Simulation summary

| compound | symmetry | system | method | remark | E$_{f}$ [eV] |
|---|---|---|---|---|---|
| RbLiCdS$_{2}$ (rubidium lithium cadmium sulfide) | C2/m | neutral V$_{S}$ (5-fold site), 30-atom cell, from the pure elements | PET-OMAD-S (machine-learned potential) | - | 2.9 |
| Zr$_{5}$TaSi$_{4}$ (zirconium tantalum silicide) | P4/m | neutral V$_{Si}$, 30-atom cell, from the pure elements | r²SCAN | - | 3.7 |
| Ni-Au compound NiAu$_{7}$ | Fm-3m | neutral V$_{Ni}$, 32-atom cell, Ni-rich | PBEsol | - | 0.2 |
| LiAg2BiCl6 | R3 | neutral Bi-on-Ag antisite (site 2 of 2), 30-atom cell, from the pure elements | r²SCAN | - | 0.9 |
| Mn-Ir compound MnIr$_{8}$ | I4/mmm | neutral N$_{i}$, 27-atom cell, Mn-rich | PBEsol | - | 2.3 |
| BaPd3Ge | Imma | neutral Ge vacancy, 30-atom cell, from the pure elements | HSE06 | doubtful: it includes the strain energy of another functional's geometry | 2.5 |
| Y2TiPd9 | P4/mmm | neutral Pd vacancy (site 4 of 4), 24-atom cell, from the pure elements | PET-OMat-S (machine-learned potential) | - | 1.8 |
| Ta$_{3}$Nb$_{2}$TiC$_{6}$ (tantalum niobium titanium carbide) | P1 | neutral V$_{Nb}$ (site 1 of 2), 24-atom cell, from the pure elements | HSE06 | doubtful: it includes the strain energy of another functional's geometry | 5.5 |
| Np-Al compound NpAl$_{2}$ | Fd-3m | neutral V$_{Np}$, 24-atom cell, Np-rich | MACE-MPA-0 (machine-learned potential) | - | 1.6 |
| InGa5P4As2 | C222 | neutral Ga vacancy (site 2 of 3), 24-atom cell, from the pure elements | r²SCAN | - | 4.1 |
| MgCd$_{2}$Te$_{3}$ (magnesium cadmium telluride) | P3m1 | neutral V$_{Cd}$ (site 4 of 4), 36-atom cell, from the pure elements | PBEsol | - | 2.6 |
| LaRuPd2Al4 | R-3m | neutral N interstitial, 32-atom cell, from the pure elements | MS0 | doubtful: it includes the strain energy of another functional's geometry | -1.4 |
| Sr-Mg-Au compound Sr$_{3}$Mg$_{4}$Au$_{4}$ | Immm | neutral Mg$_{Au}$ (8-fold site), 33-atom cell, from the pure elements | r2SCAN+SOC | doubtful: it includes the strain energy of another functional's geometry | 2.0 |
| Ti-Pd-Ga-Bi compound Ti$_{2}$Pd$_{2}$GaBi | I-42d | neutral Ti$_{Pd}$, 24-atom cell, from the pure elements | HSE06 | doubtful: it includes the strain energy of another functional's geometry | 3.0 |
| La$_{2}$Ir$_{3}$RhGe$_{4}$ (lanthanum iridium rhodium germanide) | P-4m2 | neutral Ir$_{Ge}$ (site 3 of 3), 30-atom cell, from the pure elements | r2SCAN-L | doubtful: it includes the strain energy of another functional's geometry | 1.8 |
| Ti-Cr-Co compound TiCrCo$_{2}$ | P4/mmm | neutral V$_{Ti}$, 32-atom cell, from the pure elements | r2SCAN+rVV10 | doubtful | 4.7 |
| ordered Hg$_{0.4}$Zn$_{0.6}$Se | Cm | neutral Se$_{i}$, 30-atom cell, from the pure elements | r2SCAN+SOC | doubtful: it includes the strain energy of another functional's geometry | 1.7 |
| CoPdNi5 | I4mm | neutral Pd-on-Co antisite, 35-atom cell, from the pure elements | r²SCAN | - | 0.1 |
| Sr-Au-Bi compound Sr$_{4}$Au$_{3}$Bi | I4/mmm | neutral V$_{Au}$ (8-fold site), 32-atom cell, from the pure elements | PBEsol | - | 1.3 |
| WMo$_{2}$S$_{5}$Te | P3m1 | neutral W$_{S}$ (site 1 of 5), 63-atom cell, from the pure elements | PET-OMat-S (machine-learned potential) | doubtful: it includes the strain energy of another functional's geometry | 5.6 |
| soluble anhydrite (CaSO$_{4}$) | P6$_{4}$22 | neutral V$_{S}$, 54-atom cell, from the pure elements | PBEsol | - | 9.5 |
| Ga6PAs2Sb3 | Cm | neutral P-on-Ga antisite (next to 2 As and 2 Sb), 36-atom cell, from the pure elements | HSE06 | doubtful: it includes the strain energy of another functional's geometry | 2.5 |
| ordered GaTe$_{0.5}$Se$_{0.5}$ | P-6m2 | neutral V$_{Te}$, 32-atom cell, from the pure elements | LDA | doubtful: it includes the strain energy of another functional's geometry | 2.6 |
| Mg3MoO6 | R-3 | neutral H interstitial, 40-atom cell, from the pure elements | r2SCAN+rVV10 | doubtful: it includes the strain energy of another functional's geometry | 0.3 |
| RuIrO$_{4}$ (ruthenium iridium oxide) | Cmmm | neutral C$_{i}$, 24-atom cell, from the pure elements | r²SCAN | doubtful | 3.8 |
| CsRb$_{2}$MgBr$_{5}$ (cesium rubidium magnesium bromide) | Immm | neutral V$_{Br}$ (next to 2 Mg), 36-atom cell, from the pure elements | optB88-vdW | doubtful: it includes the strain energy of another functional's geometry | 4.5 |
| In$_{7}$AsSb$_{6}$ | I-4m2 | neutral Sb$_{i}$, 28-atom cell, from the pure elements | r2SCAN+SOC | doubtful: it includes the strain energy of another functional's geometry | 2.7 |
| Cu$_{2}$Si (copper silicide) | P-62m | neutral Cu$_{Si}$ (site 1 of 2), 27-atom cell, Cu-rich | PBEsol | - | -0.5 |
| La$_{3}$Y$_{3}$ScSe$_{8}$ (lanthanum yttrium scandium selenide) | R-3m | neutral V$_{Se}$ (5-fold site), 30-atom cell, from the pure elements | HSE06 | doubtful: it includes the strain energy of another functional's geometry | 4.6 |
| CdSnWO6 | P42nm | neutral O vacancy (4-fold site), 36-atom cell, from the pure elements | HSE06 | doubtful: it includes the strain energy of another functional's geometry | 3.8 |
| ordered Mg$_{3}$In$_{0.5}$Al$_{0.5}$ | P4/mmm | neutral V$_{Mg}$ (next to 4 Al and 8 Mg), 32-atom cell, from the pure elements | PBEsol | doubtful | 0.8 |
| NaAg2SbBr6 | R3 | neutral Na-on-Ag antisite (site 2 of 2), 30-atom cell, from the pure elements | HSE06 | doubtful: it includes the strain energy of another functional's geometry | -2.4 |